Within HSE06 hybrid DFT, missing O atom near the interface of a SiO<sub>2</sub> film on Si(111) (2.5 Å deep in the a-SiO<sub>2</sub> layer measured from interface 2, bonded to 2 Si) (remark: one site in one model; one charge is only metastable; this method missed its lab check) is found to have a transition level above valence band of Si (+2/0) of -0.87 eV, a transition level below conduction band of Si (+2/0) of 2.00 eV, a transition level above valence band of amorphous SiO2 (+2/0) of 2.74 eV and a transition level below conduction band of amorphous SiO2 (+2/0) of 4.73 eV.
interstitial H near the interface of HfO2 on Si(001) (0.3 Å into the Si from interface 1, the upper (001) face of Si against HfO2, bonded to 1 O at charge +1, bonded to 2 Hf at charge -1) was studied in HISS (remark: one site in one model; one charge is only metastable; its depth differs with its charge; the same calculation in HSE06 missed its lab check), where its transition level above valence band of Si (+1/-1) equals 1.67 eV.
Within TASK, a Si dangling bond back-bonded to two Si atoms and one O atom near the interface of a Si(001)/SiO<sub>2</sub>/Al-doped HfO<sub>2</sub> stack (top interface SiO<sub>2</sub>/Si(001), no. 1, 0.6 Å on the Si side) (remark: one site in one model; the same calculation in HSE06 failed its lab check) is found to have a transition level above valence band of Si (0/-1) of 0.98 eV.
Within HISS, a Si dangling bond (backed by three Si, a model of the Pb1 centre) with added SH near the interface of (001) silicon with a Si<sub>4</sub>O<sub>5</sub>N<sub>2</sub> overlayer (z = 1.1 Å into Si, with z = 0 at interface 2) (remark: one site in one model; one charge is only metastable; a lower structure may be missing; the same calculation in HSE06 missed its lab check) is found to have a transition level above valence band of Si (+1/0) of -0.18 eV.